First-principles data

| crystal | symmetry | case | method | volume that one added B atom takes up [Å³] | change of the cell's net moment with one B atom added [μB] |
|---|---|---|---|---|---|
| CuGe64 | R-3m | B in an interstitial position (B_i) | r²SCAN | 9.5 | 0.00 |
| Cu3AsTe4 | I-42m | B in an interstitial position (B_i) | r2SCAN+rVV10 | 5.5 | 0.00 |
| MgRu2O6 | P42/mnm | B in an interstitial position (B_i) | r²SCAN | 4.1 | 2.13 |
| Gd3Ga5O12 | Ia-3d | interstitial B | r²SCAN | 22.5 | 0.01 |